- Ba5ZnIn2 [Pbam], (010) surface, 7.1 Å film: HSE06 (remark: doubtful: it includes the strain energy of another functional's geometry) surface energy 0.31 J/m²